H-terminated Si(100)-(2×1) with one H per dimer atom, reaction Si-H* + HfCl4 → Si-Cl* + HfHCl3 (ligand's swap with surface hydrogen), 1.18 nm² simulation cell / r2SCAN+rVV10 / Si-Cl bond length of the newly formed bond in the product 2.08 Å
α-quartz SiO2(0001) with 9.7 Q2 silanols (OH groups) per nm², etch step (*O)2Si(OH)2 + HCl(g) + H2O(g) → (*O)2SiCl(OH) + H2O(g) + H2O(g) (HCl replacing OH, with H2O as the proton's relay), in-plane supercell area: 1.44 nm2 / r2SCAN+rVV10 / length of the newly formed Si-Cl bond in the product 2.05 Å
a-Si2N2O slab carrying 1.7 NH2, 3.4 OH and 3.4 NH per nm² of surface, etch step (*NH)2(*O)Si(OH) + HCl(g) → (*NH)2(*O)SiCl + H2O(g) (HCl replacing OH), Si site, starting coordination 2 O (1.62, 1.66 Å) + 2 N (1.70, 1.73 Å), rupture of the 1.62 Å bond, lateral cell area 1.18 nm² / r2SCAN+rVV10 (remark: its edge-sharing tetrahedra may be unusually reactive; one patch of a glass that a learned potential made; one site of one small amorphous model; the surface is metastable, as it has a lower form) / length of the newly formed Si–Cl bond in the product 2.05 Å
β-Si3N4(0001) surface with 6.0 F atoms and 6.0 NH groups per nm², etch step (*N)2(*NH)SiF + HCl(g) → (*N)2SiClF···*NH2 (HCl adding across the Si-N back bond (to *NH)), lateral cell size: 1.50 nm² / r2SCAN+rVV10 / length of the newly formed Si–Cl bond in the product 2.23 Å / length of the newly formed N–H bond in the product 1.03 Å
Si0.5Ge0.5(100)-(2×1) slab with every dimer atom bonded to a single H, etch step (*Ge)(*GeH)(*Si)SiH + Cl2(g) → (*Ge)(*Si)SiHCl + *GeHCl (Cl2 breaking the Si-Ge dimer bond), site with one Si atom initially bonded to one H (1.49 Å), one Si (2.36 Å) and two Ge (2.40, 2.45 Å), 1.22 nm² surface cell / r2SCAN+rVV10 (remark: one random arrangement of the alloy) / length of the newly formed Si-Cl bond in the product 2.06 Å / length of the newly formed Ge-Cl bond in the product 2.18 Å